DFT-r2SCAN gives Ni2IrGa3 [P-3m1] a net magnetization of 0.00 μB per atom. DFT-r2SCAN gives Zn32SiTe31 [P-4m2] (remark: the magnetic order is undecided) a maximum local magnetic moment of 0.25 μ_B, a magnetic polarization J of 0.00 T, a magnitude of the spin polarization at the Fermi level of 0.00 % and an energy gain of the FM state over the most stable alternative spin configuration of -2 meV per magnetic atom.